Calculations on KYbW2O8 in C2/c with r²SCAN+rVV10 (remark: with HSE06's ε∞) yield a highest phonon at Γ with LO-TO splitting of 951 cm⁻¹.